{"compound": "θ-Al2O3", "system": "Si(Al)-H(i) associate, charge +1, spin 1/2, on the Al site with 4 O at a mean 1.77 Å, about C1 symmetry, nucleus: O with 1 Si at 1.66 Å and 2 Al at 1.91 to 1.96 Å, 2.16 Å from the atom with the most spin", "method": "HSE06", "remark": "this charge is never the stable one", "isotropic hyperfine parameter a for ¹⁷O [MHz]": -53.7, "A_dip(¹⁷O) (A∥ = A_iso + 2A_dip) [MHz]": -10.0, "Voronoi atomic spin population ρ [electrons]": 0.057, "atomic s spin population ρ_s (PAW sphere) [electrons]": 0.006, "site-projected net spin of p character (PAW sphere) [electrons]": 0.045}
{"compound": "c-Si", "system": "point defect Ti(i), charge +1, 3 unpaired electrons", "method": "PBEsol (partly with r²SCAN force constants) + T-matrix", "remark": "not checked against measurements; leaves out scattering by the defect's spin or reorientation", "lowest resonance frequency of phonon scattering from scattering phase shifts, sharp and broad resonances alike [THz]": 6.5}